Formula	Symmetry	System	Method	Product of bulk resistivity and electron mean free path for current along a, with constant mean free path [×10⁻¹⁶ Ω m²]	b-axis ρ₀λ figure of merit in the constant-mean-free-path approximation [×10⁻¹⁶ Ω m²]	(ρ₀λ)_c, constant mean free path [×10⁻¹⁶ Ω m²]	Resistivity-mean free path product ρλ in the constant-λ approximation (from the orientationally averaged conductivity) [×10⁻¹⁶ Ω m²]
Ba3Pb5	Cmcm	r2SCAN structure, axes b < a < c	hybrid DFT (HSE06)	46.7	33.8	36.9	38.4